Computed values

Crystal, Space group, System, Functional, Remark, Surface energy [J/m²]
Pt5Al(110) surface, C2/m, 10.9 Å film, DFT (PBEsol), -, 2.11
Si4CGe3(11-20) surface, P3m1, 3.7 Å film, r2SCAN meta-GGA, -, 0.61
Nb3Ru, Cmcm, "(110) surface, 10.4 Å film", optB86b-vdW, doubtful: it includes the strain energy of another functional's geometry, 3.14
Ti3MoGa2(110) surface, P4/mmm, 6.8 Å film, DFT (PBEsol), -, 2.07
Mg2NiSi(10-10) surface, P6_3/mmc, 3.5 Å film, PET-OMat-S (machine-learned potential), -, 1.16
Fe6Co, R-3, "(11-20) surface, 5.2 Å film", MACE-MPA-0 (machine-learned potential), -, 2.70
Nb6CN2(10-10) surface, P-31m, 13.8 Å film, rev-vdW-DF2, doubtful: it includes the strain energy of another functional's geometry, 3.00
Ag3Cu(100) surface, P4/nmm, 5.7 Å film, DFT (PBEsol), -, 1.26
YCo2AlC(100) surface, Cmcm, 7.6 Å film, DFT (PBEsol), -, 2.27
tetratantalum hafnium pentacarbide (HfTa4C5), I4/m, "(100) facet, 10.6 Å film", PET-OMat-S (machine-learned potential), -, 1.93
BaCuAlSi2(100) surface, I-4m2, 6.5 Å film, r²SCAN+rVV10, -, 1.01
CuZnOS, P3m1, "(11-20) surface, 6.6 Å film", DFT-LDA, -, 0.92